Task: estimate the DD-RSH-CAM result for a Si-for-Ga substitution (Si_Ga) in tetragonal CuGa2AsS2 (No. 119).
Answer: (+/0) CTL above the VBM 1.44 eV and (+/0) CTL below the CBM 0.05 eV

Q: What does r2SCAN+rVV10 with HSE06 band edges give for an As antisite on the Al site (As_Al) in cubic ordered AlSb0.75As0.25 (No. 215)?
A: The emission bandwidth at room temperature for electron capture by a center of charge +1 is 0.20 eV.

Task: estimate the HSE06 result for a Nb-for-Zr substitution (Nb_Zr) in triclinic ordered Hf0.75Zr0.25O2 (No. 1).
Answer: (+/0) CTL above the VBM 3.59 eV, (+/0) CTL below the CBM 2.19 eV, (0/−) CTL above the VBM 4.20 eV and (0/−) CTL below the CBM 1.59 eV

Task: estimate the r2SCAN result for one copper and one nickel atom with their lattice sites swapped in tetragonal intermetallic NiCu2Zn (No. 123) (charge: 0).
Answer: energy cost of swapping two nearby atoms 0.17 eV

Q: What does r2SCAN give for a (010)-oriented orthorhombic intermetallic Sc3IrZn2 surface (No. 65) (Zn-terminated, with Sc beneath)?
A: The displacement of surface zinc atoms away from the middle of the slab is -0.11 Å.

Task: estimate the r2SCAN with HSE06 band edges result for a K-for-Ba substitution (K_Ba) in orthorhombic BaAl4O7 (barium aluminum oxide) (No. 31) (remark: further charges may be stable).
Answer: ZPL (e⁻ capture at q = 0) 4.34 eV, relaxation energy E_rel (electron capture, initial charge 0) 1.40 eV, ⟨ħω⟩ (e⁻ capture, initial q = 0) 72 meV, classical ΔE_b for nonradiative electron capture at charge 0 1.55 eV, vertical emission energy for radiative electron capture by the 0 state 2.94 eV and emission bandwidth at room temperature for electron capture by a center of charge 0 0.79 eV

Q: What does r2SCAN with HSE06 band edges give for a Cr-for-Sc substitution (Cr_Sc) in tetragonal Ba2ScO3F (No. 107)?
A: The unpaired electron count at charge +3 is 0.00, the unpaired electron count at charge +2 is 1, the unpaired electron count at charge +1 is 2, the unpaired electron count at charge 0 is 3 and the unpaired electron count at charge -1 is 4.

Task: estimate the r2SCAN result for the (001) surface of Ni2Si (Pnma) (ending in Ni over Si).
Answer: tensile surface stress τ averaged over in-plane directions 4.3 N/m

Task: estimate the HSE06 result for monoclinic HfSeS (No. 11).
Answer: calculated monolayer energy gap 1.59 eV

Q: What does r2SCAN with HSE06 band edges give for an As antisite on the Cd site (As_Cd) in chalcopyrite CdSiAs2?
A: The unpaired electron count at charge +1 is 0.00, the unpaired electron count at charge 0 is 1 and the unpaired electron count at charge -1 is 0.00.

Task: estimate the HSE06 result for Be on Ga's site next to F on O's site in β-Ga2O3 (C2/m).
Answer: binding energy E_b for Fermi level at the host's own trapped hole's level (positive if bound) 0.08 eV, binding energy E_b for E_F at midgap (positive if bound) 1.13 eV, binding energy E_b for E_F at the CBM (positive if bound) 1.13 eV and binding energy E_b for neutral pair from neutral constituents (positive if bound) 4.12 eV

Q: What does HSE06 give for a native Zn interstitial (Zn_i) in leiteite ZnAs2O4 (remark: further charges may be stable)?
A: The (2+/0) CTL above the VBM is 2.90 eV and the (2+/0) CTL below the CBM is 1.94 eV.